Compound, Space group, System, Theory, Result
Sr2Mg12Mn4Rh9Pd8, "P-3m1, No. 164", -, r2SCAN+rVV10, volumetric mass density 6.97 g/cm3; decomposition energy ΔE_d (compound minus competing phases) 25 meV/atom; energy of cohesion 4.19 eV atom⁻¹; DOS at the Fermi level 0.31 per eV per atom
Sr4SiTeSe, "I2_12_12_1, No. 24", -, r2SCANh, volume 33 Å³/atom
Y2MgHfS6, "P2_1/c, No. 14", (010)-oriented surface, r²SCAN, surface formation energy 0.8 J/m^2
TiW8, "I4/mmm, No. 139", -, r²SCAN, E_f -0.1 eV atom⁻¹